[RPBE ΔSCF on r2SCAN+rVV10 geometries] Ru(0001)-(2×2) with 0.25 ML of O in hcp sites, C atom (bonded to H and 2 C, and to Ru of the surface; C-C 1.44 to 1.45 Å, C-surface Ru 2.40 Å) of intact adsorbed CpH, coverage 0.99 × 10¹⁴ cm⁻² (remark: its lab check passed, but had no case like this; a bond of the surface opens): C 1s core-level binding energy (CLBE, Fermi-level reference, aligned to one measured peak) = 284.31 eV
[r2SCAN ΔSCF on r2SCAN+rVV10 geometries] clean (100) facet of the cubic polymorph of TaN (distorted structure), C atom (bonded to 3 H and N; one of 6 alike) of intact adsorbed ZrCp(NMe2)3, coverage 0.65 × 10¹⁴ cm⁻² (remark: its lab check passed, but had no case like this; the thin slab distorts; the surface is metastable, as it has a lower form; the slab is probably too thin, so it may be 0.4 eV off): C 1s core-level binding energy (CLBE, Fermi-level reference, aligned to one measured peak) = 286.14 eV